Computed values

DFT-PBEsol run on C4GeHf2Ti [P3m1, no. 156] finished: lowest optical phonon at the zone centre (negative if imaginary) = 55.21 cm⁻¹